Mn6IrFeN2 (Fm-3m, No. 225), +2.4% biaxial strain parallel to (001), zero out-of-plane strain / PET-OMat-S (machine-learned potential) / total energy per atom referenced to zero strain: 7.661 meV/atom / mean in-plane stress σ_∥ (positive = tensile): 4.390 GPa